Simulation summary

scheelite SrWO4 (at 5 GPa) was studied in HSE06@PBE, where its calculated minimum direct band gap equals 6.340 eV.